Calculated properties

Compound, System, Theory, Remark, Segregation energy relative to the most stable bulk Cu site (negative = bound) [eV]
fcc Cu asymmetric Σ75 grain boundary (3 -4 0)/(2 -11 10) (52.2°) with interstitial C, "MLIP stability rank 10/70 (rank 1 most stable), solute coverage 1.04 atoms/nm²", RPBE, not checked against measurements, -0.41